At the Boltzmann equation in PET-MAD, on a structure that the potential relaxed and DFT didn't level, LiPbGaF₆ (space group P-31c) (temperature: 300) shows a MLIP-BTE ⟨κ_lat⟩ at 300 K of 1.54 W/mK, a BTE-calculated κ_latt in the direction of easiest heat flow at 300 K (ML interatomic potential) of 1.71 W/mK, a lowest directional lattice thermal conductivity at 300 K from the Boltzmann transport equation with a machine-learning interatomic potential of 1.46 W/mK, a max-to-min anisotropy ratio of the phonon thermal conductivity at 300 K from BTE calculations with a machine-learned force field of 1.17, an isotopically pure mean κL at 300 K (MLIP, BTE) of 1.55 W/mK and a mean relative phonon linewidth at 300 K (BTE, machine-learning potential) of 7.3 %. At the Boltzmann equation in PET-MAD, on a structure that the potential relaxed and DFT didn't level, rhombohedral LaWN₃ (temperature: 300, grain: 50) shows a MLIP-BTE ⟨κ_lat⟩ at 300 K of 9.25 W/mK, a BTE-calculated κ_latt in the direction of easiest heat flow at 300 K (ML interatomic potential) of 9.71 W/mK, a lowest directional lattice thermal conductivity at 300 K from the Boltzmann transport equation with a machine-learning interatomic potential of 8.33 W/mK, a max-to-min anisotropy ratio of the phonon thermal conductivity at 300 K from BTE calculations with a machine-learned force field of 1.17, an isotopically pure mean κL at 300 K (MLIP, BTE) of 9.27 W/mK and a mean relative phonon linewidth at 300 K (BTE, machine-learning potential) of 1.8 %. At the Boltzmann equation in PET-MAD, on a structure that the potential relaxed and DFT didn't level, In₇GeIrO₇ (space group R3m) (temperature: 300) shows a MLIP-BTE ⟨κ_lat⟩ at 300 K of 5.98 W/mK, a BTE-calculated κ_latt in the direction of easiest heat flow at 300 K (ML interatomic potential) of 6.27 W/mK, a lowest directional lattice thermal conductivity at 300 K from the Boltzmann transport equation with a machine-learning interatomic potential of 5.83 W/mK, a max-to-min anisotropy ratio of the phonon thermal conductivity at 300 K from BTE calculations with a machine-learned force field of 1.08, an isotopically pure mean κL at 300 K (MLIP, BTE) of 5.98 W/mK and a mean relative phonon linewidth at 300 K (BTE, machine-learning potential) of 2.5 %. At the Boltzmann equation in PET-MAD, on a structure that the potential relaxed and DFT didn't level, NaTa(BO₃)₂ (space group R-3) (temperature: 300) shows a MLIP-BTE ⟨κ_lat⟩ at 300 K of 6.43 W/mK, a BTE-calculated κ_latt in the direction of easiest heat flow at 300 K (ML interatomic potential) of 8.36 W/mK, a lowest directional lattice thermal conductivity at 300 K from the Boltzmann transport equation with a machine-learning interatomic potential of 2.56 W/mK, a max-to-min anisotropy ratio of the phonon thermal conductivity at 300 K from BTE calculations with a machine-learned force field of 3.27, an isotopically pure mean κL at 300 K (MLIP, BTE) of 6.48 W/mK and a mean relative phonon linewidth at 300 K (BTE, machine-learning potential) of 2.5 %. According to Boltzmann equation in PET-MAD, on a structure that the potential relaxed and DFT didn't, ZnSc₂S₄ thiospinel (temperature: 300, grain: 50) has a MLIP-BTE ⟨κ_lat⟩ at 300 K of 9.80 W/mK, a BTE-calculated κ_latt in the direction of easiest heat flow at 300 K (ML interatomic potential) of 9.80 W/mK, a lowest directional lattice thermal conductivity at 300 K from the Boltzmann transport equation with a machine-learning interatomic potential of 9.80 W/mK, a max-to-min anisotropy ratio of the phonon thermal conductivity at 300 K from BTE calculations with a machine-learned force field of 1.00, an isotopically pure mean κL at 300 K (MLIP, BTE) of 9.89 W/mK and a mean relative phonon linewidth at 300 K (BTE, machine-learning potential) of 1.4 %. According to Boltzmann equation in PET-MAD, on a structure that the potential relaxed and DFT didn't, K₂ThP₂ (space group P-3m1) (temperature: 300) has a MLIP-BTE ⟨κ_lat⟩ at 300 K of 3.31 W/mK, a BTE-calculated κ_latt in the direction of easiest heat flow at 300 K (ML interatomic potential) of 4.33 W/mK, a lowest directional lattice thermal conductivity at 300 K from the Boltzmann transport equation with a machine-learning interatomic potential of 1.27 W/mK, a max-to-min anisotropy ratio of the phonon thermal conductivity at 300 K from BTE calculations with a machine-learned force field of 3.42, an isotopically pure mean κL at 300 K (MLIP, BTE) of 3.32 W/mK and a mean relative phonon linewidth at 300 K (BTE, machine-learning potential) of 1.8 %. At the Boltzmann equation in PET-OMat, on a structure that the potential relaxed and DFT didn't level, BaZr(BO₃)₂ (space group R-3) (temperature: 300) shows a MLIP-BTE ⟨κ_lat⟩ at 300 K of 1.80 W/mK, a BTE-calculated κ_latt in the direction of easiest heat flow at 300 K (ML interatomic potential) of 2.00 W/mK, a lowest directional lattice thermal conductivity at 300 K from the Boltzmann transport equation with a machine-learning interatomic potential of 1.41 W/mK, a max-to-min anisotropy ratio of the phonon thermal conductivity at 300 K from BTE calculations with a machine-learned force field of 1.42, an isotopically pure mean κL at 300 K (MLIP, BTE) of 1.83 W/mK and a mean relative phonon linewidth at 300 K (BTE, machine-learning potential) of 5.4 %. According to Boltzmann equation in PET-MAD, on a structure that the potential relaxed and DFT didn't, CuBS₂ (space group I-42d) (temperature: 300) has a MLIP-BTE ⟨κ_lat⟩ at 300 K of 10.39 W/mK, a BTE-calculated κ_latt in the direction of easiest heat flow at 300 K (ML interatomic potential) of 11.59 W/mK, a lowest directional lattice thermal conductivity at 300 K from the Boltzmann transport equation with a machine-learning interatomic potential of 9.79 W/mK, a max-to-min anisotropy ratio of the phonon thermal conductivity at 300 K from BTE calculations with a machine-learned force field of 1.18, an isotopically pure mean κL at 300 K (MLIP, BTE) of 10.54 W/mK and a mean relative phonon linewidth at 300 K (BTE, machine-learning potential) of 1.6 %. At the Boltzmann equation in PET-MAD, on a structure that the potential relaxed and DFT didn't level, Ba2TiO4 (space group P21/c) (temperature: 300) shows a MLIP-BTE ⟨κ_lat⟩ at 300 K of 1.20 W/mK, a BTE-calculated κ_latt in the direction of easiest heat flow at 300 K (ML interatomic potential) of 1.43 W/mK, a lowest directional lattice thermal conductivity at 300 K from the Boltzmann transport equation with a machine-learning interatomic potential of 1.05 W/mK, a max-to-min anisotropy ratio of the phonon thermal conductivity at 300 K from BTE calculations with a machine-learned force field of 1.36, an isotopically pure mean κL at 300 K (MLIP, BTE) of 1.20 W/mK and a mean relative phonon linewidth at 300 K (BTE, machine-learning potential) of 4.8 %. At the Boltzmann equation in PET-MAD, on a structure that the potential relaxed and DFT didn't level, Nb₃SeBr₇ (space group P3m1) (temperature: 300) shows a MLIP-BTE ⟨κ_lat⟩ at 300 K of 2.84 W/mK, an isotopically pure mean κL at 300 K (MLIP, BTE) of 2.86 W/mK, a mean relative phonon linewidth at 300 K (BTE, machine-learning potential) of 1.3 %, a coherence fraction κC/κL at 300 K (MLIP, BTE) of 2 %, a Γ_4ph/Γ_total of heat-carrying modes (300 K, BTE, ML potential) of 5 % and a thermal-conductivity-weighted median phonon mean free path at 300 K from the BTE with a machine-learning interatomic potential of 44.8 nm. According to Boltzmann equation in PET-MAD (on a structure that the potential relaxed and DFT didn't), BiAlTe (space group P-3m1) (temperature: 300) has a MLIP-BTE ⟨κ_lat⟩ at 300 K of 5.50 W/mK, a BTE-calculated κ_latt in the direction of easiest heat flow at 300 K (ML interatomic potential) of 8.20 W/mK, a lowest directional lattice thermal conductivity at 300 K from the Boltzmann transport equation with a machine-learning interatomic potential of 0.20 W/mK, a max-to-min anisotropy ratio of the phonon thermal conductivity at 300 K from BTE calculations with a machine-learned force field of 53.44, an isotopically pure mean κL at 300 K (MLIP, BTE) of 5.80 W/mK and a mean relative phonon linewidth at 300 K (BTE, machine-learning potential) of 1.1 %. According to Boltzmann equation in PET-MAD, on a structure that the potential relaxed and DFT didn't, RbNi₂CoO₆ (space group P-31m) (temperature: 300) has a MLIP-BTE ⟨κ_lat⟩ at 300 K of 37.94 W/mK, a BTE-calculated κ_latt in the direction of easiest heat flow at 300 K (ML interatomic potential) of 56.17 W/mK, a lowest directional lattice thermal conductivity at 300 K from the Boltzmann transport equation with a machine-learning interatomic potential of 1.48 W/mK, a max-to-min anisotropy ratio of the phonon thermal conductivity at 300 K from BTE calculations with a machine-learned force field of 37.91, an isotopically pure mean κL at 300 K (MLIP, BTE) of 41.50 W/mK and a mean relative phonon linewidth at 300 K (BTE, machine-learning potential) of 0.6 %.